First-principles data

Within SevenNet-l3i5 (machine-learned potential), AuCaGaSr [R3m] is found to have a K<sub>0</sub> of 28 GPa.
SiGe [Amm2] (+4.5% shear strain between [100] and [001]) was studied in Tersoff (force field), where its strain energy E<sub>s</sub> equals 9.246 meV per atom and its σ<sub>shear</sub> equals 3.077 GPa.
Sn3Se2 [I4/mmm] was studied in r2SCAN+rVV10, where its density of electronic states g(E) within roughly 0.2 eV on either side of the Fermi level equals 0.321 states/eV per atom.
AgGaHf<sub>4</sub> [I422] was studied in r²SCAN, where its density of electronic states g(E) within roughly 0.2 eV on either side of the Fermi level equals 1.035 states/eV per atom, its direction-averaged Drude plasma frequency equals 2.676 eV, its unscreened plasma energy in the basal plane equals 2.116 eV, its intraband plasma frequency ω<sub>p</sub> (E ∥ c) equals 3.539 eV, its ρ<sub>0λ</sub> averaged over transport directions equals 18.71 10⁻¹⁶ Ω m² and its resistivity–mean free path product in the basal plane equals 23.38 10⁻¹⁶ Ω m².
S<sub>3</sub>SeSnZn<sub>2</sub> [Cm] was studied in HSE06, where its average distance d<sub>avg</sub> from Se to the 3 nearest atoms equals 2.491 angstrom and its average distance d<sub>avg</sub> from S to the 3 nearest atoms equals 2.377 angstrom.
ScTiInAl [I4/mmm] (on the lattice of ZrScInAl) was studied in PBEsol+DMFT, where its largest long-lived d-shell local moment in the paramagnetic state equals 0.952 μ_B, its max. instantaneous d moment equals 1.829 μ_B and its effective mass enhancement equals 1.950.
Within r²SCAN, GeSi7 [Pm] is found to have a calculated band gap of 0.51 eV.
Within HSE06, Cd<sub>2</sub>Cl<sub>3</sub>I<sub>3</sub> [C2] is found to have a calculated minimum direct band gap of 3.538 eV.
Within MACE-MPA-0 (machine-learned potential), base-centered orthorhombic (BCO) NiTi ((001) biaxial strain, ε = -0.5%) is found to have a strain energy E<sub>s</sub> of 0.341 meV per atom and a half-trace of the in-plane stress tensor (compression negative) of -0.785 GPa.
Ru<sub>3</sub>Ta<sub>5</sub> [P4/mmm] was studied in PBEsol (remark: without LO-TO splitting), where its highest phonon wavenumber at q = 0 (without LO–TO splitting) equals 195 cm-1.
Within PET-OMat-S+D3(BJ) (machine-learned potential), B<sub>2</sub>GaIn<sub>3</sub>P<sub>6</sub> [P3m1] (remark: without LO-TO splitting) is found to have a highest phonon wavenumber at q = 0 (without LO–TO splitting) of 756 cm-1.
Within PBEsol, HfSnS4 [Pnc2] is found to have a K<sub>0</sub> of 81 GPa.
Within SevenNet-0 (machine-learned potential), O<sub>6</sub>PbTeTi [P312] is found to have a K<sub>0</sub> of 84 GPa.
Within PET-OMAD-S+D3(BJ) (machine-learned potential), Li<sub>2</sub>S<sub>3</sub>Si [Cmc2<sub>1</sub>] (at 6 GPa) is found to have a volume of 16.5 Å^3/atom.
AgCu<sub>5</sub> [P4/mmm] (uniaxially strained by +1.5% along [110]) was studied in r²SCAN, where its density of electronic states g(E) within roughly 0.2 eV on either side of the Fermi level equals 0.290 states/eV per atom, its strain energy E<sub>s</sub> equals 0.871 meV per atom and its σ (uniaxial, tension positive) equals 1.006 GPa.
Within PBEsol, CdLi<sub>2</sub>Rb<sub>2</sub>Se<sub>4</sub>Zn [C222] is found to have an electron effective mass m* of 0.18 m0.
Within HISS, BiPSc<sub>2</sub> [P6<sub>3</sub>/mmc] (at 0.5 GPa) is found to have a minimum optical phonon frequency ω<sub>min</sub> at the Γ point (imaginary modes negative) of 62.56 cm-1.
Within PBEsol, Br<sub>6</sub>IrLiRb<sub>2</sub> [P-3m1] (remark: without LO-TO splitting) is found to have a highest phonon wavenumber at q = 0 (without LO–TO splitting) of 274 cm-1.
Within PBEsol, AlAs<sub>2</sub>In<sub>4</sub>Sb<sub>3</sub> [Imm2] (lattice parameters set to Ga<sub>4</sub>AlSb<sub>3</sub>As<sub>2</sub> values) is found to have a calculated band gap of 0.60 eV.
Within optB88-vdW, BrHN<sub>2</sub>Sr<sub>4</sub> [R-3m] is found to have a Voigt–Reuss–Hill shear modulus of 30.61 GPa, a Hill Young's modulus E<sub>H</sub> of 74.97 GPa, an elastic tensor component C<sub>11</sub> of 99.27 GPa, an elastic tensor component C<sub>12</sub> of 29.13 GPa and an elastic tensor component C<sub>13</sub> of 21.73 GPa.
Within PET-OMAD-S (machine-learned potential), AlAs<sub>4</sub>In<sub>4</sub>P [I-4m2] is found to have a Voigt–Reuss–Hill shear modulus of 27.70 GPa, a Hill Young's modulus E<sub>H</sub> of 71.69 GPa, an elastic tensor component C<sub>11</sub> of 101.3 GPa, an elastic tensor component C<sub>12</sub> of 27.14 GPa, an elastic tensor component C<sub>13</sub> of 46.16 GPa and an elastic tensor component C<sub>33</sub> of 81.16 GPa.
HfMgPtRu [F-43m] was studied in rSCAN, where its volume equals 16.2 Å^3/atom.
K2CdSnS4 [I-4] was studied in r²SCAN, where its unit cell dimension a equals 7.302 angstrom, its cell length c equals 8.656 angstrom, its mass per unit volume equals 3.148 g/cm^3, its average nearest-neighbor distance ⟨d<sub>NN</sub>⟩ equals 2.622 angstrom, its d<sub>min</sub>(Cd–first shell) equals 2.539 angstrom and its d<sub>max</sub> from Cd to its first coordination shell equals 2.539 angstrom. In the lab, K2CdSnS4 (monoclinic) shows a density of 3.209 g/cm³ (X-ray density).
Within LAK, cubic germanium monosulfide [Fm-3m] is found to have a ΔE<sub>f</sub> of -0.09 eV/atom. In experiments on GeS (Pnma), the formation enthalpy is -69 kJ/mol (298 K).
MgSnHg2S4 [Cm] was studied in HISS (remark: doubtful), where its calculated band gap equals 1.11 eV.
HgNaPS<sub>4</sub> [I-4] was studied in r2SCAN+SOC, where its ΔE<sub>f</sub> equals -0.58 eV/atom.
TiNiCuAl [F-43m] was studied in PBEsol (remark: without LO-TO splitting), where its highest phonon wavenumber at q = 0 (without LO–TO splitting) equals 313 cm-1.
Within PBEsol, LiLuPtSn [F-43m] is found to have a volume of 17.7 Å^3/atom.
diamond (carbon) (+3.38% [001]/[110] shear strain) was studied in r²SCAN, where its static dielectric constant κ equals 5.8. In experiments on unstrained C (diamond, Fd-3m), the static permittivity is 5.6 (293 K).
Ag<sub>2</sub>Al<sub>2</sub>GaNiTi<sub>3</sub> [Amm2] was studied in PBEsol, where its volume equals 15.3 Å^3/atom.
BCNa [P6<sub>3</sub>/mmc] was studied in LDA (VWN), where its calculated band gap equals 0.61 eV.
Within HSE06, rock salt zirconium nitride ((111) biaxial strain, ε = -1.6%) (remark: doubtful) is found to have a strain energy E<sub>s</sub> of 8.007 meV per atom.